DFT results

hybrid DFT (HSE06) predicts that a neutral N vacancy (next to 3 Al and 1 In) in In2AlN3 (P63mc) (48-atom cell) has a calculated largest gap near E_F of 1.582 eV and a calculated highest occupied to lowest unoccupied eigenvalue gap of 0.000 eV. DFT (PBEsol) predicts that Ir3Co4 (R-3m, No. 166) has an E_form of 0.09 eV atom⁻¹. hybrid DFT (HSE06) gives platinum on the nickel site (5-fold site) in ScNi2Ge3 (Fmmm, No. 69) (substituted fraction x = 1/8) (remark: doubtful: it includes the strain energy of another functional's geometry) a substitutional energy of -0.34 eV. hybrid DFT (HSE06) predicts that a (010)-oriented surface of InAl2N3 (Cc, No. 9) (9.7 Å thin film) has an E_surf of 1.98 J m⁻². DFT (r2SCAN) gives gold on the nickel site in Ni2VPO7 (Cm, No. 8) (substituted fraction x = 1/6) a maximum atom-resolved spin moment of 1.694 μB. GAM gives a (11-20)-oriented surface of Li2TiN2 (P-3m1, No. 164) (7.6 Å thin film) a VBM depth below vacuum of 3.50 eV. hybrid DFT (HSE06) gives Hf4Zr2AlAs2 (Amm2) a volume of 19.8 Å³ per atom. PET-MAD-S 1.6 (machine-learned potential) predicts that La2Ta4SiGe3C2 (I4mm, No. 107) has a bulk modulus B of 137 GPa. PET-OMat-S (machine-learned potential) predicts that a (100)-oriented surface of WMnNi2 (I4/mmm, No. 139) (3.5 Å thin film) has an E_surf of 2.62 J m⁻². HSE06+D3(BJ) gives a neutral sulfur vacancy (site 4 of 4) in NbWS2Se2 (Cm, No. 8) (24-site supercell, all Δμ = 0 relative to the elemental phases) (remark: doubtful: it includes the strain energy of another functional's geometry) an energy of formation of 4.39 eV. DFT (r2SCAN) gives silicon on the aluminum site (site 4 of 6) in ScAl3N4 (P3m1, No. 156) (substituted fraction x = 1/18) an a of 3.178 angstrom, a c of 20.72 angstrom, an avg. dopant–NN distance (4 neighbors) of 1.789 angstrom and a volume change per atom of -0.366 %. hybrid DFT (HSE06) gives zinc on the tin site in ScPt2Sn (P63/mmc, No. 194) (substituted fraction x = 1/8) an average DOS within approximately ±0.4 eV of the Fermi level of 0.369 states/eV per atom. DFT (r2SCAN) gives In3Ga2Al3As8 (Cm, No. 8) an a of 13.70 angstrom, a b-axis lattice constant of 4.126 angstrom and a c of 14.29 angstrom. r2SCAN-L predicts that Ru2RhCoAl4 (R3m, No. 160) has an average DOS within approximately ±0.2 eV of the Fermi level of 0.394 states/eV per atom. DFT (r2SCAN) gives a neutral Sr vacancy (5-fold site) in SrSnO3 (C2221) (40-atom cell, from the pure elements) an energy of formation of 9.39 eV. r2SCAN+rVV10 predicts that a (11-20)-oriented surface of Y2CS (P63/mmc, No. 194) (5.5 Å thin film) has a VBM depth below vacuum of 3.37 eV. WC gives LaCo4B4 (P42/n, No. 86) an average DOS within approximately ±0.4 eV of the Fermi level of 0.562 states/eV per atom. DFT (PBEsol) predicts that K2LiRhH6 (Fm-3m, No. 225) has an average ε_∞ of 3.977, an orientationally averaged refractive index in the long-wavelength limit of 1.994 and a birefringence Δn (n_e − n_o) of 0.000. SOGGA gives Ti5Ru2C3 (R-3m, No. 166) an average DOS within approximately ±0.4 eV of the Fermi level of 0.556 states/eV per atom. PET-OMAD-S (machine-learned potential) gives a (11-20)-oriented surface of Hf3TiBi2P2 (P3m1, No. 156) (5.6 Å thin film) an E_surf of 1.54 J m⁻². AM05 gives Ag3Te2 (P-421m, No. 113) an average DOS within approximately ±0.2 eV of the Fermi level of 0.728 states/eV per atom. HSE12s predicts that tantalum on the tin site in CoSn2 (I4/mcm, No. 140) (substituted fraction x = 1/16) has an average DOS within approximately ±0.4 eV of the Fermi level of 0.321 states/eV per atom. HSEsol predicts that a (10-10)-oriented surface of Sc4Rh2NiGa (R-3m, No. 166) (6.5 Å thin film) has an E_vac − E_F of 3.37 eV. HSE12 gives the (100) surface of AgCl (P42/mnm) (3.5 Å film) a calculated minimum direct energy gap of 3.705 eV. Experimentally, bulk AgCl (Fm-3m) has a smallest direct gap of 5.15 eV.